Calculated properties

Co(CO)$_3$(NO)/SiCl$_4$/H$_2$ thermal ALD of CoSi$_2$ (dosed in that order) on Co/Si-terminated CoSi$_2$(110), doses: 10 Pa for 2 s then 100 Pa for 10 s then 100 Pa for 10 s, with 5 s purges
functional: a mean-field microkinetic model on r2SCAN+rVV10//rev-vdW-DF2 (worse than guessing on published processes)
remark: this model missed its lab check; the model has no sink for the precursor's carbon, so any that stays limits growth; saturation is unsure, as dense layers rebuild the surface; no growth of CoSi2, with solid Si3N4 favoured; that may be false, as this functional puts deposition too far uphill
net Co GPC at 100 °C: 0.00 atoms/nm²
net Si GPC at 100 °C: 0.00 atoms/nm²

Co growth on Co(0001) by thermal ALD with Co(tmeda)Cl$_2$ and B$_2$H$_6$ pulses, in that order, doses: 10 Pa for 2 s then 100 Pa for 10 s, with 5 s purges, tmeda: tetramethylethylenediamine
functional: a mean-field microkinetic model on r2SCAN+rVV10//rev-vdW-DF2 (worse than guessing on published processes)
remark: this model missed its lab check; the model has no sink for the precursor's carbon, so any that stays limits growth; saturation is unsure, as dense layers rebuild the surface; no growth of Co, with solid BN favoured; that may be false, as this functional puts deposition too far uphill
net Co GPC at 100 °C: 0.00 atoms/nm²